[PBEsol on rescaled r²SCAN geometries] orthorhombic Ni2Si (Pnma), carbon interstitial, in 1 bar CH4 + 1 bar H2, provided no compound precipitates (remark: not checked against measurements): log₁₀ ceq (dissolved C atoms per host atom, T = 100 °C) = -45.6, log₁₀ ceq (dissolved C atoms per host atom, T = 400 °C) = -23.2, log₁₀ ceq (dissolved C atoms per host atom, T = 800 °C) = -12.6
[r2SCAN meta-GGA] orthorhombic TiSi (Pnma), carbon interstitial, in 1 bar CH4 + 1 bar H2, provided no compound precipitates (remark: not checked against measurements): log₁₀ ceq (dissolved C atoms per host atom, T = 100 °C) = -29.9, log₁₀ ceq (dissolved C atoms per host atom, T = 400 °C) = -14.2, log₁₀ ceq (dissolved C atoms per host atom, T = 800 °C) = -6.7